Bi3Te2Se in P-3m1, no. 164 by hybrid DFT (HSE06) → calculated E_gap 0.0 eV
Li3CmTe3 in R-3 by hybrid DFT (HSE06) → calculated E_gap 2.6 eV
Sr2CaSnO in P4/mmm, no. 123 by hybrid DFT (HSE06) → calculated E_gap 0.0 eV
C9H5CrNO4 in P2_1/c, no. 14 by r2SCAN+rVV10 → calculated E_gap 1.7 eV